Calculated properties

According to rev-vdW-DF2, SiH3SiHSiH3 adsorbed on Ru/Si-terminated CsCl-type RuSi(110) precovered with 2.1 tmm per nm² (0.97 nm² cell, tmm: trimethylenemethane) (remark: this method missed its lab check on clean surfaces; the surface itself rearranges; a bond is so stretched that an adsorbate may be little more than its pieces; the layer rearranges into a higher form than its reference, and a lower one may exist) has an E_f (vs. SiH4(g), H2(g)) of -2.64 eV.
At the r²SCAN+rVV10 + harmonic transition-state theory on rescaled r²SCAN geometries and vibrations level, migration of the F interstitial in niobium diboride (space group P6/mmm) (slowest direction, parallel to [001]) (remark: not checked against measurements; the real crystal is probably full of vacancies, unlike this ideal one; most of the impurity would be trapped at vacancies, so a measured diffusivity would be lower) shows a log₁₀ D (D in m²/s) at 100 °C of -19.5, a log₁₀ D (D in m²/s) at 400 °C of -13.3, a log₁₀ D (D in m²/s) at 800 °C of -10.5, an activation energy for diffusion from the Arrhenius slope at 400 °C of 1.02 eV and a log₁₀[D₀/(m² s⁻¹)] at 400 °C of -5.7.
According to r²SCAN+rVV10//rev-vdW-DF2, the reaction CoCl2* + Si* → CoCl* + SiCl* on Co/Si-terminated CoSi2(110) (remark: this method puts whole depositions too far uphill) has a reaction energy for separately adsorbed reactants and products of -1.47 eV.
At the r²SCAN with half a core hole level, an O atom (neighbours In at 2.16 Å (which has 6 O), In at 2.16 Å (6 O), In at 2.23 Å (6 O), In at 2.24 Å (6 O)) in amorphous In-Ga-Zn oxide (In:Ga:Zn = 4:1:1) (defect-free, quenched sample 7, 1 eV broadening, energy scale calibrated to ZnO's measured peak) (remark: not checked against measurements; a learned potential made the glass) shows an O K-edge XANES peak height (absolute cross section, peak 1 of 2) of 1.00 Mb and a σ_peak (O K-edge, 2nd of 2 peaks) of 1.00 Mb.